Simulation summary

| formula | case | theory | remark | closest bonding distance of adsorbate O to surface Ti [Å] |
|---|---|---|---|---|
| O2 adsorption on TiN(111) carrying a complete F overlayer in the positions of the next N plane | undissociated, 1.08 molecules/nm² | rev-vdW-DF2 | an idealized termination; a bond of the surface opens | 2.04 |
| OH adsorbed on bare TiC(100) | coverage 0.82 per nm², intact | RPBE | at best metastable, as a reacted form is lower in r2SCAN+rVV10 | 1.88 |